Calculated properties

Mg-doped polar orthorhombic Hf₀.₇₅Zr₀.₂₅O₂ (Pca2₁) with Mg on 6.25% of cation sites and charge-compensating vacancies on 3.12% of O sites, stress-free, one quasi-random Hf23Zr7Mg2O62 cell; HSE06 on r²SCAN+rVV10 geometries (remark: not checked against measurements); calculated energy band gap (counting any defect levels): 5.32 eV
La-substituted Pbca ZrO₂ (antipolar orthorhombic), La/(all cations) = 6.25%, compensating O vacancy site fraction = 1.56%, clamped to the polar phase's (111) plane at +1% biaxial strain, in its own lowest orientation, one quasi-random Zr30La2O63 cell; HSE06 on r²SCAN+rVV10 geometries (remark: not checked against measurements); calculated energy band gap (counting any defect levels): 5.11 eV
yttrium and vanadium co-doped Hf₀.₅Zr₀.₅O₂, antipolar orthorhombic phase (Pbca), at 9.38% and 9.38% of cation sites, respectively, stress-free, one quasi-random Hf13Zr13Y3V3O64 cell; HSE06 on r²SCAN+rVV10 geometries (remark: not checked against measurements); calculated energy band gap (counting any defect levels): 3.06 eV
anatase TiO₂ co-doped with 1 B substituting for Ti and 1 interstitial H per 16 formula units, lowest arrangement found, stress-free, space group P1; DD-PBE0 on r²SCAN+rVV10 geometries (remark: not checked against measurements); calculated energy band gap: 3.57 eV
Sr-substituted Pbca HfO₂ (antipolar orthorhombic), Sr/(all cations) = 3.12%, compensating O vacancy site fraction = 1.56%, clamped to the polar phase's (001) plane at +2% biaxial strain, in its own lowest orientation, one quasi-random Hf31SrO63 cell; DFT-LDA (remark: not checked against measurements); calculated energy band gap (counting any defect levels): 4.08 eV
anatase TiO₂/HfO₂ (100) superlattice, 3 and 1 cation planes in turn, stress-free, space group P21/m; HSE06 on r²SCAN+rVV10 geometries (remark: not checked against measurements); calculated energy band gap: 3.70 eV
ferroelectric Pca21-phase Hf₀.₅Zr₀.₅O₂ with uncompensated V_O (1.56% of O sites), clamped to the polar phase's (001) plane at +2% biaxial strain, in its own lowest orientation, one quasi-random Hf16Zr16O63 cell; DFT-LDA (remark: not checked against measurements); calculated energy band gap (counting any defect levels): 1.29 eV
cubic zinc-blende GaN with 8.33% of the cations substituted by Be and 8.33% by Ge, stress-free, one quasi-random Ga40Be4Ge4N48 cell; HSE06 on r²SCAN+rVV10 geometries (remark: this method missed its lab check); calculated energy band gap (counting any defect levels): 3.11 eV
Zn/Zr co-substituted wurtzite Al₀.₇₅Sc₀.₂₅N with cation-site fractions of 4.17% Zn and 4.17% Zr, stress-free, one quasi-random Al32Sc12Zr2Zn2N48 cell, lowest unconstrained path found for polarization reversal in 48 formula units; HSE06 on r²SCAN+rVV10 geometries; calculated energy band gap (at the transition state): 3.88 eV
zinc blende AlN with Si on 4.17% of the cation sites and C on 4.17% of the anion sites, stress-free, one quasi-random Al46Si2C2N46 cell; HSE06 on r²SCAN+rVV10 geometries (remark: this method missed its lab check); calculated energy band gap (counting any defect levels): 3.67 eV
polar orthorhombic (Pca21) Hf0.5Zr0.5O2 with Ho on 12.5% of the cation sites and compensating vacancies on 3.12% of the O sites, stress-free, one quasi-random Hf14Zr14Ho4O62 cell; HSE06 on r²SCAN+rVV10 geometries (remark: not checked against measurements; 4f levels left out); calculated energy band gap (counting any defect levels): 5.31 eV
wurtzite Al0.75Sc0.25N with Ca on 4.17% of the cation sites and Hf on 4.17% of the cation sites, stress-free, one quasi-random Al32Sc12Hf2Ca2N48 cell, lowest unconstrained path found for polarization reversal in 48 formula units; HSE06 on r²SCAN+rVV10 geometries; calculated energy band gap (at the transition state): 3.93 eV